Calculated properties

PW6B95-D3(BJ)//ωB97X-D3(BJ) predicts that the gas-phase reaction HfCl4 + C6H5OH → Hf(OC6H5)Cl3 + HCl (second reactant: a molecular model of a phenolic hydroxyl; surface modeled: an oxidised carbon mask, or a resist) (remark: not checked against measurements) has an enthalpy barrier at 298 K with respect to the free reactants on the singlet potential energy surface of 10.7 kJ mol⁻¹.

ωB97M-V//PBE0-D3(BJ) predicts that the gas-phase reaction MoCp(allyl)(CO)2 + H2 → Mo(allyl)H(CO)2 + CpH (remark: not checked against measurements; the saddle lies below the separated products; oxidative addition wasn't searched) has an apparent enthalpy barrier of the single step at 298 K, relative to infinitely separated reactants of 241.1 kJ mol⁻¹, a one-step Gibbs activation energy at 298 K and 1 bar with respect to the free reactants of 272 kJ mol⁻¹, a one-step Gibbs activation energy at 500 K and 1 bar with respect to the free reactants of 294 kJ mol⁻¹ and a one-step Gibbs activation energy at 700 K and 1 bar with respect to the free reactants of 317 kJ mol⁻¹.

ωB97M-V//ωB97X-D3(BJ) predicts that the gas-phase reaction Si(CH3)3(N(CH3)2) + cyclo[OSiH2OSiH2OSiH2] → Si(CH3)3(OSiH2OSiH2OSiH2N(CH3)2) (second reactant: a molecular model of a siloxane ring of three Si; surface modeled: silica) (remark: not checked against measurements) has an enthalpy barrier at 298 K with respect to the free reactants on the singlet potential energy surface of 89.3 kJ mol⁻¹.

PBE0-D3(BJ) predicts that the gas-phase reaction SiMe3(OiPr) → SiMe3(OH) + propene (remark: not checked against measurements) has an enthalpy of activation at 298 K (one step) of 251.9 kJ mol⁻¹ and a one-step activation entropy at 298 K and 1 bar of 11 J/(mol K).

CCSD(T)//ωB97M-V predicts that the gas-phase reaction AlCl3 + H2O → AlCl2(OH) + HCl (remark: not checked against measurements; the saddle lies below the separated products; the reactants first form a complex; the barrier from the reactants' complex may be much higher) has an apparent enthalpy barrier of the single step at 298 K, relative to infinitely separated reactants of -15.5 kJ mol⁻¹.

ωB97M-V//PBE0-D3(BJ) gives the gas-phase reaction Al(CH3CH(CH3)O)(CH3)2 → Al(CH3)3 + CH3CHO (remark: this method missed its lab check on main-group barriers; the saddle lies below the separated products) an activation enthalpy at 298 K (one step) of 161.5 kJ mol⁻¹.

PBE0-D3(BJ)//ωB97X-D3(BJ) predicts that the gas-phase abstraction GeCl4 + CH3 → GeCl3 + CH3Cl (remark: the same calculation in ωB97M-V missed its lab check on activation energies) has an activation enthalpy ΔH‡ at 298 K for the doublet pathway from isolated reactants of 52.5 kJ mol⁻¹.

r²SCAN-D4//PBE0-D3(BJ) predicts that the gas-phase reaction TaF4(NiPr2) → TaHF4 + iPrN=CMe2 (remark: not checked against measurements; the saddle lies below the separated products) has an enthalpy of activation at 298 K (one step) of 164.8 kJ mol⁻¹.

CCSD(T)//PBE0-D3(BJ) gives the gas-phase reaction Ga(vinyl)Cl2 → GaHCl2 + C2H2 (remark: not checked against measurements) an enthalpy of activation at 298 K (one step) of 252.9 kJ mol⁻¹.

r²SCAN-D4//PBE0-D3(BJ) gives the gas-phase reaction Zn(N(CH3)2)(C2H5) → ZnH(C2H5) + CH3NCH2 (remark: the same calculation in ωB97M-V missed its lab check on main-group barriers) an activation enthalpy at 298 K (one step) of 156.2 kJ mol⁻¹.

PBE0-D3(BJ) predicts that the gas-phase reaction In(NiPr2)3 → In(NHiPr)(NiPr2)2 + propene (remark: not checked against measurements) has an enthalpy of activation at 298 K (one step) of 235.8 kJ mol⁻¹ and a one-step activation entropy at 298 K and 1 bar of -3 J/(mol K).

ωB97M(2)//PBE0-D3(BJ) gives the gas-phase reaction WF6 + H2O → WF5(OH) + HF (remark: not checked against measurements; the barrier from the reactants' complex may be much higher) an apparent enthalpy barrier of the single step at 298 K, relative to infinitely separated reactants of 72.2 kJ mol⁻¹.

PBE0-D3(BJ) predicts that the gas-phase reaction Al(acac)I2 → Al(CH3)I2 + CH3C(O)CHCO (acac: acetylacetonate) (remark: the same calculation in ωB97M-V missed its lab check on main-group barriers; the saddle lies below the separated products; a bond opens before this saddle, over an unknown barrier) has an activation enthalpy at 298 K (one step) of 277.9 kJ mol⁻¹ and a ΔS‡(298 K, 1 bar), single step of 7 J/(mol K).

PW6B95-D3(BJ)//ωB97X-D3(BJ) gives the O-transfer channel of the gas-phase Co(CO)₃ + N₂O reaction leading to CoO(CO)₃ + N₂ (remark: the same calculation in ωB97M-V missed its lab check on activation energies; a lower saddle may exist) an enthalpy of activation at 298 K relative to the separated reactants on the quartet path of 128.8 kJ mol⁻¹.

PBE0-D3(BJ) predicts that the gas-phase reaction BiH2(NiPr2) → BiH3 + iPrN=CMe2 (remark: not checked against measurements) has an enthalpy of activation at 298 K (one step) of 222.7 kJ mol⁻¹ and a one-step activation entropy at 298 K and 1 bar of 0 J/(mol K).

r²SCAN-D4//PBE0-D3(BJ) gives the gas-phase reaction Zr(N(CH3)2)4 → Zr(CH3NCH2)(N(CH3)2)2 + HN(CH3)2 (remark: the same calculation in ωB97M-V missed its lab check on main-group barriers; the saddle lies below the separated products) an activation enthalpy at 298 K (one step) of 138.4 kJ mol⁻¹.

RPBE//PBE0-D3(BJ) predicts that the gas-phase reaction Rh(cod)Cp → Rh(cyclo[CH2CH2CHCHCH2CHCHCH]) + CpH (cod: 1,5-cyclooctadiene) (remark: the same calculation in ωB97M-V missed its lab check on main-group barriers) has an activation enthalpy at 298 K (one step) of 293.3 kJ mol⁻¹.

ωB97M-V//PBE0-D3(BJ) gives the gas-phase reaction Pb(OtBu)2 → Pb(OH)(OtBu) + Me2C=CH2 (remark: not checked against measurements) an enthalpy of activation at 298 K (one step) of 243.2 kJ mol⁻¹, a one-step free-energy barrier, ΔG‡, at T = 298 K and p = 1 bar of 241 kJ mol⁻¹, a one-step free-energy barrier, ΔG‡, at T = 500 K and p = 1 bar of 239 kJ mol⁻¹ and a one-step free-energy barrier, ΔG‡, at T = 700 K and p = 1 bar of 238 kJ mol⁻¹.

r²SCAN+rVV10//PBE0-D3(BJ) predicts that the gas-phase reaction SiCl3CH2CHCH2 → CH2CHCH2Cl + SiCl2 (remark: the same calculation in ωB97M-V missed its lab check on main-group barriers; the saddle lies below the separated products) has an activation enthalpy at 298 K (one step) of 313.6 kJ mol⁻¹.

PBE0-D3(BJ) gives the gas-phase reaction GaMe2Cl + HF → GaMeFCl + CH4 (remark: not checked against measurements; the barrier from the reactants' complex may be much higher) an apparent enthalpy barrier of the single step at 298 K, relative to infinitely separated reactants of 29.8 kJ mol⁻¹ and a ΔS‡ (298 K, 1 bar), one step, relative to separated reactants of -137 J/(mol K).

rev-vdW-DF2//PBE0-D3(BJ) predicts that the gas-phase reaction Si3H8 → SiH3SiSiH3 + H2 (remark: the same calculation in ωB97M-V missed its lab check on main-group barriers; the saddle lies below the separated products) has an activation enthalpy at 298 K (one step) of 180.0 kJ mol⁻¹.

PW6B95-D3(BJ)//ωB97X-D3(BJ) predicts that the metathesis reaction SiCl(CH₃)₃ + Si₂H₆ → SiHCl(CH₃)₂ + CH₃SiH₂SiH₃ in the gas phase (remark: not checked against measurements) has an enthalpy barrier at 298 K with respect to the free reactants on the singlet potential energy surface of 263.7 kJ mol⁻¹.

ωB97M(2)//PBE0-D3(BJ) predicts that the gas-phase reaction Hf(OMe)3(OEt) → Hf(OH)(OMe)3 + C2H4 (remark: not checked against measurements) has an enthalpy of activation at 298 K (one step) of 274.8 kJ mol⁻¹.

PBE0-D3(BJ) gives the gas-phase reaction SiH3(OEt) → SiH4 + MeCHO (remark: not checked against measurements) an enthalpy of activation at 298 K (one step) of 278.4 kJ mol⁻¹ and a one-step activation entropy at 298 K and 1 bar of -5 J/(mol K).

r²SCAN-D4//ωB97X-D3(BJ) gives the gas-phase protolysis CoCp2 + N2H4 → Co(NH2NH)Cp + CpH (remark: the same calculation in ωB97M-V missed its lab check on activation energies; the saddle lies below the separated products) an activation enthalpy ΔH‡ at 298 K for the doublet pathway from isolated reactants of 87.2 kJ mol⁻¹.

r²SCAN-D4//PBE0-D3(BJ) predicts that the gas-phase reaction RuBr3 + NH3 → RuBr2(NH2) + HBr (remark: not checked against measurements; the saddle lies below the separated products; the products need a change of spin; the barrier from the reactants' complex may be much higher) has an apparent enthalpy barrier of the single step at 298 K, relative to infinitely separated reactants of 59.9 kJ mol⁻¹.

PBE0-D3(BJ) gives the gas-phase reaction SiCl3OCH3 → SiHCl3 + HCHO (remark: the same calculation in ωB97M-V missed its lab check on main-group barriers) an activation enthalpy at 298 K (one step) of 327.2 kJ mol⁻¹ and a ΔS‡(298 K, 1 bar), single step of -9 J/(mol K).

PBE0-D3(BJ) gives the gas-phase reaction SbH2(NEt2) → SbH + HNEt2 (remark: not checked against measurements; the products need a change of spin) an enthalpy of activation at 298 K (one step) of 153.3 kJ mol⁻¹ and a one-step activation entropy at 298 K and 1 bar of -2 J/(mol K).

r²SCAN-D4//ωB97X-D3(BJ) predicts that the gas-phase protolysis IrF6 + HN(CH3)2 → Ir(N(CH3)2)F5 + HF (remark: the same calculation in ωB97M-V missed its lab check on activation energies; strong spin-orbit coupling is left out) has an enthalpy of activation at 298 K relative to the separated reactants on the quartet path of 53.8 kJ mol⁻¹.

CCSD(T)//PBE0-D3(BJ) gives the gas-phase reaction ZrCp(NMe2)3 + HF → ZrCpF(NMe2)2 + HNMe2 (remark: not checked against measurements; the reactants first form a complex; the barrier from the reactants' complex may be much higher) an apparent enthalpy barrier of the single step at 298 K, relative to infinitely separated reactants of -50.5 kJ mol⁻¹.

r²SCAN-D4//PBE0-D3(BJ) gives the gas-phase reaction GaH2(nPr) → GaH3 + propene (remark: the same calculation in ωB97M-V missed its lab check; the saddle lies below the separated products) an enthalpy of activation at 298 K (one step) of 102.7 kJ mol⁻¹.

r²SCAN-D4//PBE0-D3(BJ) gives the gas-phase reaction NbO(NMe2)3 → Nb(O)H(NMe2)2 + MeN=CH2 (remark: not checked against measurements; the saddle lies below the separated products) an enthalpy of activation at 298 K (one step) of 181.3 kJ mol⁻¹.